Relaxed structures from a DFT study of a neutral Ga atom on Ge's site in clean Ge(001)-2×1

They can include metastable forms and reference structures, such as a clean host or a free molecule. Learned potentials proposed many of the starting structures, and made any amorphous part.

A slab (GaGe111H16), relaxed in r2SCAN+rVV10 with the first 32 atoms held:
128
Lattice="11.3144 0 0 0 11.3144 0 0 0 32.5" pbc="T T F"
H 3.415 0.586 6
H 9.072 0.586 6
H 5.071 2.242 6
H 10.728 2.242 6
H 0.586 3.415 6
H 6.244 3.415 6
H 2.242 5.071 6
H 7.899 5.071 6
H 3.415 6.244 6
H 9.072 6.244 6
H 5.071 7.899 6
H 10.728 7.899 6
H 0.586 9.072 6
H 6.244 9.072 6
H 2.242 10.728 6
H 7.899 10.728 6
Ge 4.243 1.414 7
Ge 9.9 1.414 7
Ge 1.414 4.243 7
Ge 7.072 4.243 7
Ge 4.243 7.072 7
Ge 9.9 7.072 7
Ge 1.414 9.9 7
Ge 7.072 9.9 7
Ge 0 0 8.414
Ge 5.657 0 8.414
Ge 2.829 2.829 8.414
Ge 8.486 2.829 8.414
Ge 0 5.657 8.414
Ge 5.657 5.657 8.414
Ge 2.829 8.486 8.414
Ge 8.486 8.486 8.414
Ge 1.415 1.415 9.818
Ge 7.07 1.411 9.82
Ge 4.242 4.242 9.828
Ge 9.904 4.244 9.813
Ge 1.411 7.07 9.82
Ge 7.072 7.072 9.821
Ge 4.244 9.904 9.813
Ge 9.9 9.9 9.824
Ge 2.831 0.002 11.236
Ge 0.002 2.831 11.236
Ge 5.674 2.832 11.246
Ge 8.482 5.641 11.233
Ge 2.833 5.674 11.246
Ge 5.641 8.482 11.233
Ge 11.313 8.483 11.248
Ge 8.483 11.313 11.248
Ge 4.239 1.419 12.647
Ge 9.907 1.418 12.648
Ge 1.418 4.239 12.647
Ge 9.885 7.065 12.647
Ge 1.418 9.907 12.648
Ge 7.065 9.886 12.647
Ge 7.058 4.267 12.653
Ge 4.267 7.058 12.653
Ge 0.004 0.005 14.074
Ge 2.82 2.82 14.086
Ge 8.489 2.847 14.052
Ga 5.663 5.663 14.079
Ge 11.309 5.653 14.066
Ge 2.847 8.489 14.052
Ge 8.472 8.472 14.086
Ge 5.652 11.31 14.066
Ge 7.072 1.428 15.449
Ge 4.251 4.251 15.435
Ge 1.427 7.072 15.449
Ge 9.897 9.897 15.45
Ge 1.409 1.409 15.496
Ge 9.894 4.249 15.495
Ge 7.055 7.055 15.483
Ge 4.25 9.894 15.495
Ge 8.481 0.003 16.863
Ge 5.637 2.829 16.863
Ge 11.312 2.832 16.929
Ge 2.829 5.637 16.863
Ge 8.486 5.678 16.93
Ge 0.003 8.482 16.863
Ge 5.678 8.485 16.93
Ge 2.833 11.312 16.929
Ge 4.272 1.43 18.313
Ge 9.874 1.393 18.303
Ge 7.046 4.221 18.293
Ge 1.43 4.272 18.313
Ge 4.221 7.046 18.292
Ge 9.932 7.09 18.314
Ge 1.393 9.874 18.304
Ge 7.09 9.932 18.314
Ge 5.674 0.017 19.745
Ge 8.422 2.773 19.725
Ge 2.887 2.887 19.725
Ge 5.639 5.64 19.724
Ge 0.017 5.674 19.746
Ge 2.773 8.422 19.725
Ge 8.547 8.547 19.725
Ge 11.296 11.297 19.727
Ge 1.438 1.441 21.025
Ge 9.866 4.216 21.034
Ge 7.096 7.099 21.024
Ge 4.214 9.869 21.034
Ge 4.268 4.267 21.244
Ge 9.925 9.924 21.247
Ge 7.049 1.396 21.252
Ge 1.397 7.048 21.252
Ge 2.824 0.001 22.427
Ge 11.313 2.827 22.428
Ge 8.479 5.66 22.432
Ge 5.657 8.482 22.432
Ge 8.488 0.001 22.707
Ge 5.656 2.831 22.708
Ge 2.833 5.655 22.708
Ge 0.002 8.486 22.706
Ge 4.089 1.44 24.027
Ge 9.876 1.565 24.032
Ge 1.445 4.086 24.029
Ge 7.222 4.216 24.035
Ge 9.748 7.099 24.029
Ge 4.219 7.22 24.035
Ge 7.105 9.744 24.031
Ge 1.567 9.872 24.032
Ge 0.7 0.697 24.822
Ge 10.618 4.958 24.811
Ge 6.358 6.354 24.828
Ge 4.963 10.613 24.81
Ge 2.393 2.388 25.643
Ge 8.93 3.27 25.639
Ge 8.053 8.048 25.647
Ge 3.273 8.927 25.639
